Simulation summary

[HSE06] NaMoIn2F6 (space group #225): net spin moment = 0.30 Bohr magnetons per atom
[r2SCAN] Co6PtNi (space group #12), uniaxial ε_[100] = +2.4%, ε⊥ = 0: net spin moment = 1.55 Bohr magnetons per atom
[MS1] gupeiite (triiron silicide), alternating spin-up and spin-down (110) planes: net spin moment = 0.00 Bohr magnetons per atom; vs measured: Fe3Si (D0_3 (AlFe3 type), Fm-3m): saturation moment per atom 1.21 μB (6.5 K)
[r2SCAN] Fe2CoPt (space group #187): net spin moment = 1.99 Bohr magnetons per atom